DFT results

According to MACE-MPA-0 (machine-learned potential), Au4GaMg4Sn3 [P-43m, no. 215] has a lowest optical phonon frequency at Γ (imaginary shown as negative) of 58.25 cm⁻¹.